Simulation summary

We ran r2SCAN+rVV10 with HSE06 band edges on zirconium incorporated on the erbium sublattice in ZnErCsSe₃ in Cmcm and found that its emission bandwidth at 300 K for hole capture by a center of charge 0 is 0.32 eV.